## Cr1 Mo1 Ni2 (space group #123), +2.4% equibiaxial strain in (001)
DFT (PBE) results
remark: doubtful
density of states within about 0.2 eV of the Fermi level: 1.228 states/eV per atom
mean Fermi velocity: 2.947 10⁵ m/s
energy relative to the unstrained cell: 13.97 meV/atom
mean in-plane stress, positive in tension: 7.356 GPa

## Hf1 N2 Ti1 (space group #187), +2% strain applied along the [1-100] axis
r2SCAN+rVV10 results
density of states within about 0.2 eV of the Fermi level: 0.255 states/eV per atom

## Ge2Ga2Te5 (space group P-3m1)
LAK results
density of states within about 0.2 eV of the Fermi level: 0.345 states/eV per atom

## HfZrSiN3 (space group P3m1)
DFT (LDA) results
density of states within about 0.2 eV of the Fermi level: 0.324 states/eV per atom

## trigonal GeSb$_{2}$Te$_{4}$
LAK results
remark: doubtful
density of states within about 0.2 eV of the Fermi level: 0.303 states/eV per atom

## B2 In1 Mn2 (space group #65)
DFT (PBEsol) results
density of states within about 0.2 eV of the Fermi level: 0.734 states/eV per atom

## Ir6 Mo1 Nb1 (space group #187)
DFT (PBEsol) results
density of states within about 0.2 eV of the Fermi level: 0.468 states/eV per atom

## C4 Ge1 Si4 Sn1 (space group #156), under 2 GPa
r2SCAN+rVV10 results
remark: doubtful
density of states within about 0.2 eV of the Fermi level: 0.163 states/eV per atom

## F1 Nb1 P1 (space group #187)
vdW-DF-C09 results
density of states within about 0.2 eV of the Fermi level: 0.422 states/eV per atom

## Cu2 Rh1 (space group #139)
DFT (PBE) results
density of states within about 0.2 eV of the Fermi level: 1.045 states/eV per atom
mean Fermi velocity: 3.213 10⁵ m/s
spin polarisation near the Fermi level: -11.48 %

## SnTiS2Se2, sheet
DFT (PBE) results
density of states within about 0.2 eV of the Fermi level: 0.210 states/eV per atom

## In4 S3 Te3 (space group #12)
PBE+D3(BJ) results
density of states within about 0.2 eV of the Fermi level: 0.175 states/eV per atom

## β-WB (space group Cmcm)
MS2 results
density of states within about 0.2 eV of the Fermi level: 0.396 states/eV per atom
mean Fermi velocity: 6.705 10⁵ m/s

## Ca1 Cu2 Si2 (space group #139), under 4 GPa
DFT (LDA) results
density of states within about 0.2 eV of the Fermi level: 0.292 states/eV per atom

## Ni1 Sc6 Te2 (space group #189), -2.4% axial strain along [11-20] at fixed cross-section
LAK results
density of states within about 0.2 eV of the Fermi level: 0.956 states/eV per atom

## C15 HfZn$_{2}$ (space group #227)
DFT (PBEsol) results
density of states within about 0.2 eV of the Fermi level: 1.163 states/eV per atom

## C5 Sn3 (space group #215)
DFT (PBE) results
remark: doubtful
density of states within about 0.2 eV of the Fermi level: 0.176 states/eV per atom

## ζ′-Au$_{5}$Sn, +0.8% equibiaxial strain in (10-10)
DFT (PBEsol) results
density of states within about 0.2 eV of the Fermi level: 0.271 states/eV per atom
mean in-plane stress, positive in tension: 1.031 GPa

## Eu1 Nb2 O6 (space group #123)
DFT (PBEsol) results
remark: doubtful
density of states within about 0.2 eV of the Fermi level: 0.559 states/eV per atom
spin polarisation near the Fermi level: 79.40 %

## Co1 Ru1 Si4 (space group #166), under 7.5 GPa
DFT (LDA) results
density of states within about 0.2 eV of the Fermi level: 0.336 states/eV per atom

## Ge3SiC2 (space group P3m1), at 3 GPa
AM05 results
density of states within about 0.2 eV of the Fermi level: 0.321 states/eV per atom

## α-Ga, +2% axial strain along [010] at fixed cross-section
DFT (PBE) results
density of states within about 0.2 eV of the Fermi level: 0.212 states/eV per atom
mean Fermi velocity: 7.930 10⁵ m/s

## Fe3 Mn1 (space group #12), +0.75% strain applied along the [100] axis
TPSS results
density of states within about 0.2 eV of the Fermi level: 1.631 states/eV per atom
mean Fermi velocity: 2.916 10⁵ m/s

## Ga1 Nb1 Se4 (space group #10)
PBE+D3(BJ) results
density of states within about 0.2 eV of the Fermi level: 0.343 states/eV per atom

## Co3 Fe2 Ni3 (space group #115)
DFT (PBEsol) results
density of states within about 0.2 eV of the Fermi level: 0.756 states/eV per atom
spin polarisation near the Fermi level: -54.43 %
largest spin moment on one atom: 2.680 μB

## Pb2Si (space group Imm2), +0.75% uniaxial strain along [100]
DFT (r2SCAN) results
density of states within about 0.2 eV of the Fermi level: 0.170 states/eV per atom
energy relative to the unstrained cell: 0.208 meV/atom
uniaxial stress, positive in tension: 0.338 GPa

## C1 Ge3 Si4 (space group #38), +3% strain applied along the [100] axis
GFN1-xTB (tight binding) results
density of states within about 0.2 eV of the Fermi level: 0.152 states/eV per atom
energy relative to the unstrained cell: 4.755 meV/atom
uniaxial stress, positive in tension: 2.637 GPa

## Al1 Cu1 Pt1 Rh1 (space group #216), under 6 GPa
LDA (VWN)+SOC results
density of states within about 0.2 eV of the Fermi level: 0.672 states/eV per atom
mean Fermi velocity: 3.794 10⁵ m/s

## WP (space group P-6m2), at 2.5 GPa
DFT (PBEsol) results
density of states within about 0.2 eV of the Fermi level: 0.371 states/eV per atom
mean Fermi velocity: 6.980 10⁵ m/s

## NbWCN (space group Pmm2), +2.25% shear strain between [001] and [010]
DFT (PBE) results
density of states within about 0.2 eV of the Fermi level: 0.116 states/eV per atom
energy relative to the unstrained cell: 3.641 meV/atom
shear stress: 4.697 GPa

## Co2 Fe3 Pd2 (space group #160), -3.6% strain applied along the [0001] axis
DFT (LDA) results
remark: doubtful
density of states within about 0.2 eV of the Fermi level: 1.437 states/eV per atom
spin polarisation near the Fermi level: -31.75 %
energy relative to the unstrained cell: 14.63 meV/atom

## Li2 Pb1 Si1 (space group #194), under 1 GPa
DFT (PBE) results
remark: doubtful
density of states within about 0.2 eV of the Fermi level: 0.361 states/eV per atom